1. AlB2-type BaGa2 in P6/mmm, (0001) surface: DFT (r2SCAN) work function 1.38 eV